{"formula": "amorphous HfO2 with 6.7 OH per 100 Å² of surface", "case": "H2O adsorbed on a full inhibitor layer of 1-hexyne (bound by BuCCH + OH* → C6H9* + H2O; 5.0 per nm²), 1.19 nm² periodic slab model", "xc": "rev-vdW-DF2//r2SCAN+rVV10", "remark": "r2SCAN+rVV10 missed its lab check on layers' densities and losses; one patch of a glass that a learned potential made; the reference surface relaxed to a lower form", "E_ads of the molecule (negative = bound) [eV]": -0.81}